DFT results

BaGaLiP$_{2}$ (space group I$\bar{4}$m2); r2SCAN; mean electron mass: 0.32 m_e
Al$_{5}$As$_{5}$InP (space group Pm); PBEsol; mean electron mass: 0.31 m_e
ZnCdRh4O8 (space group F-43m); PBEsol; mean electron mass: 0.93 m_e
ordered In$_{0.5}$Al$_{0.5}$GaO$_{3}$ (space group R3); PBEsol; mean electron mass: 0.24 m_e
O$_{3}$ZnZr (space group C2/m); PW91; mean electron mass: 0.45 m_e
γ-GaSe (space group R3m), sheet, 1 layer; PBE+D3(BJ); mean electron mass: 0.16 m_e
LiCuClBr (space group P3m1); r2SCAN; mean electron mass: 0.34 m_e
AlInO$_{3}$ (space group R3c); PBE; mean electron mass: 0.27 m_e
ordered Sc$_{0.5}$In$_{0.5}$N (space group Pmmn); WC; mean electron mass: 0.80 m_e
F$_{4}$Pb (space group I4/mmm), freestanding sheet, 3 layers; PBE+D3(BJ); mean electron mass: 0.84 m_e
SSeW (space group P$\bar{3}$m1), freestanding sheet, 4 layers; r2SCAN+D3(BJ); mean electron mass: 0.56 m_e
Li2CO3 (space group C2/m); PBEsol; mean electron mass: 1.66 m_e
CsRbSnBr6 (space group F-43m); PBEsol; mean electron mass: 0.32 m_e
Br$_{2}$ClCsSr (space group Pm); LAK; mean electron mass: 0.39 m_e
ordered In$_{0.75}$Al$_{0.125}$Ga$_{0.125}$N (space group Cm); MS2; mean electron mass: 0.04 m_e
ScGaY2N4 (space group Pm); r2SCAN+D3(BJ); mean electron mass: 0.39 m_e